Crystal & Symmetry & Case & Theory & Work function [eV] \\
\hline
LaNi2Zn3 (010) & Amm2 & without spin polarization & r²SCAN & 3.69 \\
Nb5S8 (20-1) & C2/m & - & r2SCAN+rVV10 & 5.10 \\
ZrIr (210) & Pnma & - & r²SCAN & 4.12 \\
Mn3FeCo4 (102) & P4/mmm & - & r²SCAN & 4.10 \\